When Ga1 Nb1 Ti1 (P6<sub>3</sub>/mmc, No. 194) is calculated with r2SCAN meta-GGA, the optical absorption per unit volume of a small spherical particle in water between 400 and 700 nm is 12 μm²/μm³ and the optical absorption per unit volume of a small spherical particle in water between 700 and 1350 nm is 4.3 μm²/μm³. When Nd1 O4 Ta1 (P2/c, No. 13) is calculated with r2SCAN meta-GGA, the tantalum electric field gradient (V<sub>zz</sub>) is -28.3 ×10²¹ V/m², the EFG asymmetry (Ta) is 0.25, the modulus of the tantalum nuclear quadrupole coupling e²Qq/h is 2169 MHz and the maximum tantalum nuclear quadrupole resonance (NQR) frequency is 462 MHz. When Mg4HfPt15 (P4/mmm) is calculated with r2SCAN meta-GGA, the dip position in the reflection spectrum is 650 nm and the reflectivity at the dip wavelength is 56 %. We ran r2SCAN+U on F2 Mn1 (P4<sub>2</sub>/nmc, No. 137) and found that its mean combined spin moment of each Mn atom and the polarization it induces is 5 μB. We ran r2SCAN+rVV10 on SiTe2 (I-42d) and found that its effective mass of holes in the a–b plane is 0.69 m_e and its c-axis hole mass m<sub>h</sub>,c is 0.36 m_e. When MgIrSn (Pnma) is calculated with r2SCAN meta-GGA, the product of resistivity and electron mean free path along the least favourable axis is 41.8 ×10⁻¹⁶ Ω m². We ran r2SCAN+U+rVV10 on Br6 Fe1 U1 (C2/m, No. 12) and found that its in-plane m<sub>e</sub>* is 7.1 m_e, its m<sub>e</sub>* (DOS) is 12 m_e, its conduction-band effective DOS at 300 K is 1e+21 cm⁻³, its energy separation to the next conduction band of the same spin is 0.06 eV, its effective mass of a hole (m*<sub>h</sub>) is 38 m_e and its in-plane hole effective mass m*<sub>h</sub>,∥ is 26 m_e. We ran r2SCAN meta-GGA on NiAs-type IrSn (P6<sub>3</sub>/mmc, No. 194) and found that its unscreened free-electron (Drude) plasma energy is 6.45 eV, its lowest of the three principal unscreened plasma energies is 5.25 eV, its lowest plasmon energy is 16.34 eV, its plasmonic FOM (−Re ε/Im ε) at 633 nm is 0.51, its solar absorptance α<sub>s</sub> (opaque) is 39 % and its fraction of daylight transmitted by a 10-nm-thick film is 31 %. We ran r2SCAN meta-GGA on Al3 Sr2 (Fdd2, No. 43) and found that its interband part of Im ε(ω) at a photon energy of 0.5 eV is 53, its interband part of Im ε(ω) at a photon energy of 0.75 eV is 38, its interband part of Im ε(ω) at a photon energy of 1 eV is 36, its interband part of Im ε(ω) at a photon energy of 1.25 eV is 37, its interband part of Im ε(ω) at a photon energy of 1.5 eV is 27 and its interband part of Im ε(ω) at a photon energy of 2 eV is 18. We ran r2SCAN+rVV10 on Se3 Sm1 Yb1 (Cmcm, No. 63) and found that its ⟨V<sub>Bader</sub>⟩(Sm) is 18.5 Å³, its ⟨V<sub>Bader</sub>⟩(Yb) is 15.1 Å³ and its ⟨V<sub>Bader</sub>⟩(Se) is 31.6 Å³. We ran r2SCAN+rVV10 shifted to the HSE06 gap on Ag1 Br4 Hg1 Li1 (Imma, No. 74) and found that its calculated optical absorption onset relative to E<sub>g</sub> is 0.28 eV, its photon energy at which the direct absorption coefficient reaches 10 μm⁻¹ is 3.02 eV, its 589 nm absorption coefficient due to k-conserving transitions is 0.19 per μm and its η<sub>max</sub> of an ideal 0.5 μm thick solar cell (direct transitions only) is 16.3 %. We ran r2SCAN+rVV10 on Cu6 Nb1 Te8 Ti1 (P-4m2, No. 115) and found that its minimum Cu–Te interatomic distance is 2.58 angstrom, its minimum Ti–Te interatomic distance is 2.64 angstrom and its minimum Nb–Te interatomic distance is 2.65 angstrom.